Computed values

We ran r²SCAN+rVV10 on LiTlAl2Br8 [P-3] and found that its calculated smallest direct gap is 4.91 eV and its calculated band gap with SOC is 4.18 eV. When Ca3Ni2Ga4 [C2/m] is calculated with r2SCAN, the DOS(E_F) is 0.55 per eV per atom.